Calculated properties

Nb(CH3)3Cl2(a) → Nb(CH3)2Cl2(a) + CH3(a) at the Si-terminated NbSi2(10-12) surface | r2SCAN+rVV10//rev-vdW-DF2 (remark: this method puts whole depositions too far uphill; the surface itself rearranges) | reaction energy with each species adsorbed separately -1.71 eV
reaction Ta((CH3)3CNH2)N* → TaN* + (CH3)3CNH2* on N-terminated ε-TaN(10-11) | RPBE//rev-vdW-DF2 (remark: this method puts whole depositions too far uphill) | reaction energy with each species adsorbed separately -0.08 eV
Si(100) (2×1) reconstructed surface with every dimer atom capped by one H, reaction Si-H* + MoOCl4 → Si-(MoOCl4·H)*, 1.18 nm² surface unit cell | optB88-vdW//r2SCAN+rVV10 (remark: not checked against measurements) | energy of the adsorbed products relative to the separated reactants -0.57 eV
ligand-loss step (cyclo[CCHCHCHCH])Rh(COD)(ad) → cyclo[CCHCHCHCH](ad) + Rh(COD)(ad) on the (211) facet of Rh, cod: 1,5-cyclooctadiene | optB88-vdW//rev-vdW-DF2 (remark: this method puts whole depositions too far uphill) | reaction energy with each species adsorbed separately -0.37 eV
amorphous SiO2 with 4.1 OH per nm², reaction O-H* + Hf(NEtMe)4 → O-Hf(NEtMe)3* + HNEtMe (Hf(NEtMe)4 = tetrakis(ethylmethylamido)hafnium) at a full inhibitor layer of bis(dimethylamino)dimethylsilane (bound by SiMe2(NMe2)2 + H* → SiC4H12N* + C2H7N; 2.1 per nm²), 1.45 nm² cell | HSE06-D3(BJ)//r2SCAN+rVV10 (remark: not checked against measurements; one patch of a glass that a learned potential made; the slab has a lower form) | energy of the adsorbed products relative to the separated reactants -0.78 eV | overall reaction energy, separated reactants to separated products -0.78 eV
reaction MoH2(EtCp)* → MoH(EtCp)* + H* on Mo(110) | rev-vdW-DF2 (remark: this method puts whole depositions too far uphill) | reaction energy with each species adsorbed separately -0.13 eV
dissociation of adsorbed Ti(C2H5)F3 into adsorbed Ti(C2H4)F3 and an adsorbed H atom on Al-terminated γ-TiAl(110) | optB88-vdW//rev-vdW-DF2 (remark: this method puts whole depositions too far uphill) | reaction energy with each species adsorbed separately 0.19 eV
CH2NC(CH2)N(a) → CH2CN(a) + CH2N(a) at the Si-terminated NiSi2(111) surface | optB88-vdW//rev-vdW-DF2 (remark: not checked against measurements) | reaction energy with each species adsorbed separately 0.38 eV
*COOH → *CO2 + *H on Mo5Si3(110) (Si-terminated) | optB88-vdW//rev-vdW-DF2 (remark: not checked against measurements) | reaction energy with each species adsorbed separately -0.34 eV
monoclinic ZrO2(-111), hydroxylated (4.5 bridging OH per nm²), reaction O-H* + Ru(tmm)(CO)3 → O-Ru(CO)3(tmm·H)* (Ru(tmm)(CO)3 = tricarbonyl(trimethylenemethane)ruthenium), 1.33 nm² surface unit cell | r2SCAN+rVV10 (remark: not checked against measurements) | energy of the adsorbed products relative to the separated reactants -0.56 eV
dissociation of adsorbed Si2Cl6 into 2 adsorbed SiCl3 on the Si-terminated TaSi2(10-12) surface | optB88-vdW//rev-vdW-DF2 (remark: not checked against measurements) | reaction energy with each species adsorbed separately -1.20 eV
the reaction CoCp2* + O* → Co(cyclo[CCHCHCHCH])(Cp)* + OH* on Co(0001) | RPBE//rev-vdW-DF2 (remark: this method puts whole depositions too far uphill) | reaction energy with each species adsorbed separately -0.24 eV
reaction Ru(cymene)* → Ru* + cymene* on Ru(10-11), cymene: p-cymene | RPBE//rev-vdW-DF2 (remark: this method puts whole depositions too far uphill) | reaction energy with each species adsorbed separately 0.36 eV
reaction Ir(Me-amd)(CO)2* + O* → Ir(Me-amd)(CO)* + CO2* on Ir(111), Me-amd: N,N'-dimethylacetamidinate | r2SCAN+rVV10//rev-vdW-DF2 (remark: this method puts whole depositions too far uphill) | reaction energy with each species adsorbed separately 0.47 eV
bare W(110) slab, reaction Si(OH)(OtBu)3 → Si(OH)(OtBu)2* + OtBu* (Si(OH)(OtBu)3 = tris(tert-butoxy)(hydroxy)silane), 1.13 nm² surface unit cell | rev-vdW-DF2//r2SCAN+rVV10 (remark: not checked against measurements) | reaction energy to the adsorbed products relative to the separated reactants (annealed surface) -2.80 eV
step in which adsorbed AlH(CH3)2F and adsorbed TaF4 react to give adsorbed Ta(CH3)F4 and adsorbed AlH(CH3)F on Al-terminated Al3Ta(110) | RPBE//rev-vdW-DF2 (remark: this method puts whole depositions too far uphill) | reaction energy with each species adsorbed separately 0.31 eV
pristine TiN(100), reaction MeSO3H → O3SMe* + H* (by O-H scission, with the H going to the surface's N; MeSO3H = methanesulfonic acid), 1.16 nm² surface unit cell | rev-vdW-DF2//r2SCAN+rVV10 (remark: not checked against measurements; its electronic state is in doubt) | energy of the adsorbed products relative to the separated reactants -2.11 eV
borophosphosilicate glass with a 3:2:14 molar ratio of boron to phosphorus to silicon (model composition Si28B6P4O75), reaction P=O + NH3 → P(NH2)-OH of one molecule with one P=O bond, on average for 3 bonds taken as representative | r2SCAN on r2SCAN+rVV10 geometries (remark: the same calculation in r2SCAN+rVV10 missed its lab check on reaction energies; the glass is a bond-switching model) | energy change on reaction, starting from the free gas and the gas-free glass (negative when favoured) 0.89 eV
reaction CN* → C* + N* on Al/Ni-terminated NiAl(110) precovered with 10.7 O per nm², 0.94 nm² surface supercell | r2SCAN+rVV10//rev-vdW-DF2 (remark: not checked against measurements; the surface itself rearranges) | reaction energy with each species adsorbed separately 0.03 eV
PtCl2(CO)2_ads + SiH3_ads → PtCl(CO)2_ads + SiH3Cl_ads over PtSi(011) with Si termination (cell axes b < a < c) | r2SCAN+rVV10//rev-vdW-DF2 (remark: this method puts whole depositions too far uphill; a pose with a barely broken bond is lower; a bond is so stretched that an adsorbate may be little more than its pieces) | reaction energy with each species adsorbed separately 0.16 eV
the reaction SiH* → H* + Si* on Si-terminated MnP-type RhSi(011) (axes b < a < c) | rev-vdW-DF2 (remark: not checked against measurements) | reaction energy with each species adsorbed separately -0.23 eV
surface reaction Al(C2H5)3Cl* + RhCl2* ⟶ Al(C2H5)2Cl* + Rh(C2H5)Cl2* on the Al/Rh-terminated RhAl(110) slab | optB88-vdW//rev-vdW-DF2 (remark: this method puts whole depositions too far uphill) | reaction energy with each species adsorbed separately -0.62 eV
vitreous HfO2, reaction Hf-O + H2O → Hf-OH + H-O of one molecule with one Hf-O bond, single typical site: bond length 2.48 Å, Hf under attack with 7 O neighbors, departing O with 3 Hf neighbors and angles to the bond of 96° and 138° | PBE0-D3(BJ) on r2SCAN+rVV10 geometries (remark: the same calculation in r2SCAN+rVV10 missed its lab check on reaction energies; a learned potential made the glass; other bonds change too; the search is unsure in glasses with a metal; includes a lasting rearrangement of the glass; the search may have missed a lower form) | energy change on reaction, starting from the free gas and the gas-free glass (negative when favoured) -0.40 eV
hydrogenated amorphous silicon carbide (SiC:H) with 42% H (modelled as Si40C44H60), reaction Si-Si + NH3 → Si-NH2 + H-Si of one molecule with one Si-Si bond, at one 2.39 Å bond picked for a low product, with the attacked Si bonded to 1 H, 2 C and 1 Si, and the leaving Si to 2 C and 2 Si at angles of 95°, 115° and 130° to the bond | rev-vdW-DF2 on r2SCAN+rVV10 geometries (remark: the same calculation in r2SCAN+rVV10 missed its lab check on reaction energies; the glass is a bond-switching model) | energy change on reaction, starting from the free gas and the gas-free glass (negative when favoured) -0.27 eV
H-covered GaN(0001), reaction GaCH3(g) + H* → GaH(CH3)* (insertion in a surface bond) at a surface Ga atom, H on three top atoms in four, 1.05 nm² cell | r2SCAN+rVV10 (remark: not checked against measurements; other bonds change too) | E(product) − E(separated reactants) -2.31 eV
dissociation of adsorbed CH3CH2CH3 into adsorbed CH3CH2CH2 and H on Ni/Si-terminated NiSi(010) (b < a < c setting) | rev-vdW-DF2 (remark: not checked against measurements) | reaction energy with each species adsorbed separately -0.56 eV
the reaction AlH2* → AlH* + H* on Al/Ir-terminated IrAl(110) | rev-vdW-DF2 (remark: this method puts whole depositions too far uphill; a bond is so stretched that an adsorbate may be little more than its pieces) | reaction energy with each species adsorbed separately -0.08 eV
the reaction Co(CH2CHCH2)* + H* → Co* + CH3CHCH2* on Al/Co-terminated CoAl(110) | optB88-vdW//rev-vdW-DF2 (remark: this method puts whole depositions too far uphill; the program warned about an electronic state) | reaction energy with each species adsorbed separately 0.25 eV
the reaction SiCH3* → CH3* + Si* on Si-terminated CoSi2(111) precovered with 16.1 Si per nm², 1.12 nm² cell | RPBE//rev-vdW-DF2 (remark: not checked against measurements) | reaction energy with each species adsorbed separately -0.15 eV
reaction Ti(CH3)2(Cp)* → Ti(CH3)(Cp)* + CH3* on Si-terminated C49-TiSi2(021) (axes a < c < b) | RPBE//rev-vdW-DF2 (remark: this method puts whole depositions too far uphill) | reaction energy with each species adsorbed separately -1.14 eV
HCO(ads) → CO(ads) + H(ads) on the Pt(111) surface | optB88-vdW//rev-vdW-DF2 (remark: not checked against measurements) | reaction energy with each species adsorbed separately -0.87 eV
β-Si3N4 (0001) surface with NH2 and NH densities of 6.0 and 6.0 nm⁻², respectively, reaction Hf-N-H* + WF6 → Hf-N-WF5* + HF (next cycle's ligand exchange; following N-H* + HfCl4 → N-HfCl3* + HCl and then N-HfCl3* + NH3 → N-HfCl2(NH2)* + HCl and then N-HfCl2(NH2)* + NH3 → N-HfCl(NH2)2* + HCl and then N-HfCl(NH2)2* + NH3 → N-Hf(NH2)3* + HCl; the grafted Hf is bonded to one N and two NH2 of the surface), surface cell area 1.50 nm² | HSE06-D3(BJ)//r2SCAN+rVV10 (remark: not checked against measurements; other bonds change too) | reaction energy ΔE, separated reactants → separated products -1.90 eV | ΔE_rxn from the separated reactants to the adsorbed products, prior to desorption -2.20 eV | desorption energy of the gas-phase product 0.30 eV